Simulation summary

Formula & Symmetry & Case & Method & Result \\
\hline
Al$_{4}$Li$_{5}$ & P-3m1, trigonal & - & GGA-PBE & bulk modulus 42 GPa \\
ordered YGa$_{0.5}$Al$_{0.5}$N$_{2}$ & Cm, monoclinic & - & GGA-PBE & hole effective mass (harmonic mean over directions) 3.139 mₑ \\
PbSnBa$_{2}$S$_{4}$ & P2$_{1}$, monoclinic & - & r²SCAN & mean bond length at the Sn site for 3-fold coordination 2.577 Å; mean bond length at the Pb site for 3-fold coordination 2.747 Å \\
cobalt aluminide (CoAl) & - & (110) slab, ~10 Å thick, outermost Al replaced by Pt & GGA-PBEsol & E$_{vac}$ − E$_{F}$ 5.42 eV \\